r²SCAN+rVV10 gives tetragonal HfO$_2$ (P42/nmc) whose cation sites are 3.12% Y and 3.12% Gd and whose O sites are 1.56% vacant for charge compensation (zero external stress, random alloy modelled by one Hf$_{30}$YGdO$_{63}$ SQS) an ECN of O of 3.4 and a d$_{mean}$(O), bond length of 2.150 Å.

r²SCAN+rVV10 predicts that monoclinic (P21/c) Hf0.5Zr0.5O2 with Ti on 6.25% of the cation sites (clamped to the polar phase's (111) plane at +3% biaxial strain, in its own lowest orientation, one quasi-random Hf15Zr15Ti2O64 cell) has an ECN of O of 3.4 and a d$_{mean}$(O), bond length of 2.124 Å.